Simulation summary

formula & symmetry & case & functional & result \\
\hline
Cu-Ru-Ir compound Cu₃Ru₃Ir₂ & P-6m2 & 1/1 superlattice & DFT-LDA & DOS within ~0.4 eV of E_F 1.217 states/eV per atom \\
La-Co-In-Bi compound LaCoIn₂Bi & P4/mmm & - & HSE06 hybrid DFT & DOS within ~0.4 eV of E_F 0.476 states/eV per atom; G_VRH 26.09 GPa; VRH-averaged elastic modulus E 69.28 GPa; elastic tensor component C11 136.6 GPa; elastic tensor component C12 36.36 GPa; elastic tensor component C13 36.29 GPa \\
Hf4InGaC2 & R-3m & 2 + 2 superlattice & r2SCAN+SOC & DOS within ~0.4 eV of E_F 0.275 states/eV per atom \\
Fe4Ni2AlGa & P-4m2 & 1 + 1 superlattice & MS-PBEl & DOS within ~0.4 eV of E_F 0.470 states/eV per atom; spin polarization near E_F -2.09 %; largest single-site spin moment (m_max) 2.770 μB \\